Simulation summary

[HSE06] orthorhombic Cu2FePt3 (space group Cmmm), (010) surface plane, 17.5 Å slab (remark: doubtful: it includes the strain energy of another functional's geometry): surface energy = 1.95 J/m²
[LDA] IrMnTaTi, slab model of the (110) surface, with a thickness of about 9 Å: work function = 4.83 eV
[PBEsol+D3] tetragonal ordered Mg0.4Hg0.2Zn0.4Se (space group I-4m2), (100) surface plane, 6.2 Å slab: electron affinity = 3.66 eV
[BEEF-vdW] tetragonal S4V5 (space group I4/m), vanadium-site Na (7-fold site), 1 out of 15 (remark: doubtful: the average over energy may be far from the value at the Fermi level itself, and can even change the other way): density of states within about 0.4 eV of the Fermi level = 0.647 states/eV per atom
[PBEsol] orthorhombic Au3Ba2Si (space group Pmm2), neutral C in an interstitial position, 24-atom simulation cell, with respect to the elemental phases: formation energy = 0.58 eV
[vdW-DF3-opt2] tetragonal AgCu3 (space group P4/nmm), (100) surface plane, 8.2 Å slab: work function = 4.70 eV
[r²SCAN+D4] cubic Cl6Fr2InLi (space group Fm-3m), In-site Si, 1 out of 4: net spin moment of the cell = 1 μB, largest spin moment on one atom = 0.367 μB
[PBEsol] tetragonal In8Se (space group I4/mmm), (100) surface plane, 11.3 Å slab: surface energy = 0.42 J/m²
[PBEsol] orthorhombic Ni5Pt3 (space group Cmmm): density of states within about 0.4 eV of the Fermi level = 1.510 states/eV per atom, spin polarisation near the Fermi level = -42.83 %, largest spin moment on one atom = 0.702 μB
[PBEsol] rhombohedral AsCuGeS (space group R3m), As-site P, 25% P-doped: density of states within about 0.4 eV of the Fermi level = 0.121 states/eV per atom
[HSE06] tetragonal AlMgZr2 (space group P4/mmm), neutral Al-on-Mg antisite defect, 36-atom simulation cell, with respect to the elemental phases (remark: doubtful: it includes the strain energy of another functional's geometry): formation energy = -0.76 eV
[r²SCAN+D3(BJ)] InAl4AsSb4 (space group R3m), neutral Sb vacancy (site 2 of 4), 70-atom cell (remark: doubtful): net spin moment of the cell = 0.452 μB, largest spin moment on one atom = 0.069 μB